Simulation summary

| crystal | symmetry | system | functional | result |
|---|---|---|---|---|
| Li2MgHgF6 | R3 | +3% uniaxial strain along [0001] | r2SCAN meta-GGA | energy difference ΔE with respect to the unstrained lattice 1.924 meV/atom; longitudinal stress in uniaxial tension (+) or compression (−) 1.829 GPa |
| InAl₂BN₄ | P4̄2m | - | PBEsol+D3(BJ) | volume 10.1 Å^3/atom |